Q: What does r2SCAN with independent particles and HSE06's gap, at long wavelengths give for Hg3BO3 (R-3)?
A: The long-wavelength birefringence in the independent-particle approximation is 0.268 and the independent-particle refractive index in the long-wavelength limit is 2.40.